Crystal, Space group, Theory, Elastic shear modulus [GPa], E [GPa], Poisson's ratio, Density ρ [g/cc], Bulk modulus [GPa], Universal anisotropy index (5G_V/GR + KV/KR − 6)
ThZn4, "I4/mmm, No. 139", DFT (r2SCAN), 52.5, 134, 0.27, 8.87, 97.6, 0.54
SrCa3Mn2O8, P4mm, r2SCAN+U, 94.1, 234, 0.24, 4.47, 152, 0.06
YTiGe3, "P6_3/mmc, No. 194", DFT (r2SCAN), 56.1, 142, 0.27, 6.11, 101, 0.04
RbV5S8, Cm, DFT (r2SCAN), 42.2, 104, 0.23, 3.81, 64.2, 0.33
La8AsP3Te4, "R-3m, No. 166", r2SCAN+rVV10, 37.9, 95.8, 0.26, 6.04, 67.9, 1.6
La2PdZnAs2O2, "P-4m2, No. 115", DFT (r2SCAN), 33.3, 87.9, 0.32, 6.97, 79.6, 0.97
Pd4Ga3Si, "R3, No. 146", DFT (r2SCAN), 61.4, 162, 0.32, 9.46, 146, 0.05
FeIr5, P4/mmm, DFT (r2SCAN), 198, 495, 0.25, 20.3, 326, 0.22
AuIrS4, "P2/m, No. 10", DFT (r2SCAN), 49.8, 120, 0.21, 7.56, 63.3, 1.1
DyCu4Ag, "F-43m, No. 216", DFT (r2SCAN), 43.0, 116, 0.34, 9.87, 122, 0.01
BaCaIn2Sn2, P-3m1, DFT (r2SCAN), 23.9, 59.1, 0.23, 5.50, 35.1, 0.82
Ag4MnTe4, "I-42m, No. 121", r2SCAN+rVV10, 7.6, 21.5, 0.42, 6.49, 44.7, 0.66
Sr2LaNi4Ga2, "C2/m, No. 12", DFT (r2SCAN), 22.2, 58.3, 0.31, 6.17, 49.5, 1.7
KHCl2, I4/mcm, r2SCAN+rVV10, 10.4, 26.5, 0.27, 2.04, 18.1, 0.66
Ti4CrAu3, P4/mmm, DFT (r2SCAN), 54.9, 145, 0.32, 10.6, 135, 0.42
Y6C2Se2S, "C2/m, No. 12", DFT (r2SCAN), 59.3, 145, 0.22, 5.11, 86.2, 0.30